Computed values

When GaAlH4S2BrCl5 (space group P1) is calculated with r2SCAN+rVV10, the shear modulus of elasticity is 6 GPa and the elastic modulus is 14 GPa.

When TeSe2 (space group R-3m) is calculated with r2SCAN+rVV10, the shear modulus of elasticity is 15 GPa and the elastic modulus is 38 GPa.

When Ag2NOF7 (space group P1) is calculated with r2SCAN+rVV10, the shear modulus of elasticity is 7 GPa and the elastic modulus is 19 GPa.

When Th4N4S3 (space group Amm2) is calculated with r²SCAN, the shear modulus of elasticity is 48 GPa and the elastic modulus is 124 GPa.

We ran r²SCAN on Na2Li2NbO4 (space group P2/c) and found that its shear modulus of elasticity is 19 GPa and its elastic modulus is 52 GPa.

We ran r²SCAN on NdBiTeO6 (space group P2_12_12_1) and found that its shear modulus of elasticity is 46 GPa and its elastic modulus is 123 GPa.

We ran r2SCAN+rVV10 on trigonal Ge5Sb2Te8 and found that its shear modulus of elasticity is 30 GPa and its elastic modulus is 72 GPa.

When Ni3InGa2 (space group P-3m1) is calculated with r²SCAN, the shear modulus of elasticity is 53 GPa and the elastic modulus is 141 GPa.

When ordered Cd0.5Zn0.5As2 (space group Pc) is calculated with r2SCAN+rVV10, the shear modulus of elasticity is 28 GPa and the elastic modulus is 72 GPa.

We ran r2SCAN+rVV10 on RhPS (space group Pca2_1) and found that its shear modulus of elasticity is 115 GPa and its elastic modulus is 284 GPa.

When Ti2MoC3 (space group Immm) is calculated with r²SCAN, the shear modulus of elasticity is 216 GPa and the elastic modulus is 522 GPa.

We ran r2SCAN+U on FeO (space group Ama2) and found that its shear modulus of elasticity is 32 GPa and its elastic modulus is 89 GPa. In experiments on FeO (cubic, Fm-3m), the shear modulus is 46.8 GPa (single crystal, isotropic average, zero-pressure intercept of linear fit below 4.7 GPa, GHz ultrasonic interferometry).

We ran r2SCAN+rVV10 on Fr4SF2 (space group Cmmm) and found that its shear modulus of elasticity is 7 GPa and its elastic modulus is 19 GPa.

We ran r2SCAN+rVV10 on ScNb4Te4 (space group I4/m) and found that its shear modulus of elasticity is 56 GPa and its elastic modulus is 141 GPa.

We ran r²SCAN on Ca3Al2Ge3O12 (space group C2) and found that its shear modulus of elasticity is 60 GPa and its elastic modulus is 154 GPa.

We ran r2SCAN+rVV10 on cubic ZrO2 and found that its shear modulus of elasticity is 117 GPa and its elastic modulus is 306 GPa. In experiments on it, the Young's modulus is 200 GPa (cubic, ceramic, 293 K). In experiments on ZrO2 (baddeleyite, P21/c), the shear modulus is 97 GPa.